According to hybrid DFT (HSE06), the (010) face of ScRhO3 (No. 14) (outermost layer half a plane of O, subsurface Sc2O2, from the bulk band edges) has a CBM depth below vacuum of 3.29 eV.
At the r²SCAN+rVV10 level, a random mixed crystal of Zn(In0.25Al0.75)2Te4 (No. 82) shows a formation energy from the elements of -0.53 eV per atom.
According to DFT (r2SCAN), hole self-trapping in BaTe2O6 (No. 63) has a self-trapping energy of 0.72 eV, a level position above the VBM of 1.80 eV, a structural distortion energy ΔE_dist of 1.08 eV and a hopping activation energy Ea of 0.34 eV.
According to r²SCAN+rVV10, the (10-11) surface of Ca3Mg2Cu2Sb4 (P-3m1) (ending in Cu over Sb, Ca, Mg and Sb) has a specific surface energy of 0.78 J/m².
According to DD-RSH-CAM, Ni_Ge in Na4GeO4 (No. 2) has a donor level (0/+1) above Ev of 2.87 eV, a donor ionization energy (0/+1) of 4.52 eV, an acceptor ionization energy (-1/0) of 3.50 eV, an acceptor level (-1/0) below Ec of 3.89 eV, a double acceptor level (-2/-1) above Ev of 6.54 eV and a double acceptor level (-2/-1) below Ec of 0.85 eV.
According to DFT (r2SCAN), V_O in InGaZnO4 (No. 10) (an ordered alloy) has a metastable double donor level (+1/+2) above Ev of 1.68 eV and a metastable donor level (0/+1) above Ev of 1.31 eV.
According to r²SCAN+rVV10 with HSE06 band edges, Al_Mg in MgCd3Te4 (No. 215) (in the growth that favours it most) has a defect formation energy at mid-gap of -0.10 eV.
At the DFT (r2SCAN) level, the (10-10) face of Zr3Ti3SiAs2 (No. 189) (outermost layer Zr, subsurface As) shows a WF of 3.64 eV.
At the DFT (r2SCAN) level, M-Nb2O5 (No. 139) shows a closest Nb–O contact distance of 1.77 angstrom.
At the hybrid DFT (HSE06) level, the (001) face of ZnMoTeO6 (No. 18) (outermost layer 2 O, subsurface Mo, from the bulk band edges) shows a VBM depth below vacuum of 8.73 eV.
At the DFT (r2SCAN) level, the (111) face of BaZn13 (No. 226) (outermost layer half a plane of Ba, subsurface 3 Zn) shows a specific surface energy of 1.11 J/m².
At the DFT (r2SCAN) level, an electron trapped by its own lattice distortion in α-PbO2-type MgF2 (remark: no self-trapped carrier was found) shows a self-trapping energy of 0.00 eV.